Within r²SCAN+U, ZnCoF$_{6}$ (No. 148) (element: Li) is found to have a computed E$_{g}$ (Li-filled) of 2.22 eV. Within r²SCAN+U, CrVO4-type iron vanadate (element: Li) is found to have a computed E$_{g}$ (Li-filled) of 2.00 eV.